* aminated m-HfO2(001) (3.8 μ-NH2 nm⁻², 3.8 μ-OH nm⁻²), Cl atom (bonded to Cl, and to N and Hf of the surface) of intact adsorbed Cl2, adsorbate coverage of 0.95 per nm²: r2SCAN ΔSCF on r2SCAN+rVV10 geometries (remark: its lab check passed, but had no case like this; the surface is metastable, as it has a lower form; at best metastable, as a reacted form is lower; a bond of the surface opens; less sure, as electrons probably drifted into a level that the hole pulls down) Cl 2p3/2 BE (vs. E_vac of the adsorbate-free surface, one-point calibration to experiment) 204.32 eV
* Al2O3(0001) (α phase, clean surface), Cl atom (in Cl2Si; bonded to Si, and to Al of the surface; Cl-Si 2.35 Å, Cl-surface Al 2.28 Å) of the adsorbed product of the step SiCl3* → SiCl2* + Cl* (earlier: Si2Cl6 dissociates at its bond to SiCl3; SiCl3 = trichlorosilyl), adsorbate coverage of 0.73 per nm²: HSE06 ΔSCF on r2SCAN+rVV10 geometries (remark: its lab check passed, but had no case like this; the product may have lower forms) Cl 2p3/2 BE (vs. E_vac of the adsorbate-free surface, one-point calibration to experiment) 205.20 eV
* bare, unpassivated (101) surface of the anatase polymorph of TiO2, Cl atom (bonded to Si) of intact adsorbed SiHCl3, adsorbate coverage of 0.86 per nm²: PBEsol ΔSCF on r2SCAN+rVV10 geometries (remark: its lab check passed, but had no case like this; at best metastable, as a reacted form is lower) Cl 2p3/2 BE (vs. E_vac of the adsorbate-free surface, one-point calibration to experiment) 206.07 eV
* OH-terminated α-cristobalite SiO2(101) bearing 4.9 single Si–OH groups per square nanometer, Cl atom (in ClH2NOV; bonded to V) of the adsorbed product of the step O-VOCl2* + NH3 → O-VOCl(NH2)* + HCl (earlier: VOCl3 binds at O-H and loses Cl as HCl), adsorbate coverage of 0.61 per nm²: HSE06 ΔSCF on r2SCAN+rVV10 geometries (remark: its lab check passed, but had no case like this; the product may have lower forms) Cl 2p3/2 BE (vs. E_vac of the adsorbate-free surface, one-point calibration to experiment) 205.00 eV
* AlN(0001), with OH on three in four of the top Al atoms and H2O on the rest, Cl atom (bonded to Al; accepting an H bond from O; one of 3 alike) of intact adsorbed AlCl3, coverage 1.00 per nm²: HSE06 ΔSCF on r2SCAN+rVV10 geometries (remark: its lab check passed, but had no case like this; the slab has an unscreened polarization field; the surface is metastable, as it has a lower form; the slab's own field lowers the top's lines by roughly 0.55 eV against the substrate's; a bond of the surface opens) Cl 2p3/2 BE (vs. E_vac of the adsorbate-free surface, one-point calibration to experiment) 202.59 eV
* (111)-oriented TiN with one NH on every N site of the next growth layer, Cl atom (in ClF, which has no bond to the surface; bonded to F; accepting 2 H bonds from N) of reacted ClF3 (split into ClF2 (on Ti) and F (on Ti)), adsorbate coverage of 1.08 per nm²: RPBE ΔSCF on r2SCAN+rVV10 geometries (remark: its lab check passed, but had no case like this; an idealized termination; other products may be lower; a charge-transfer final state, so the main line may lie higher) binding energy of the Cl 2p3/2 photoemission line (zero at the Fermi level, calibrated using one measured line) 198.92 eV
* clean Cu(110), Cl atom (in Cl4Mo; bonded to Mo, and to Cu of the surface; one of 2 alike) of the adsorbed product of the step MoCl5 → MoCl4* + Cl*, adsorbate coverage of 0.93 per nm²: r2SCAN ΔSCF on r2SCAN+rVV10 geometries (remark: its lab check passed, but had no case like this; the product may have lower forms) binding energy of the Cl 2p3/2 photoemission line (zero at the Fermi level, calibrated using one measured line) 198.51 eV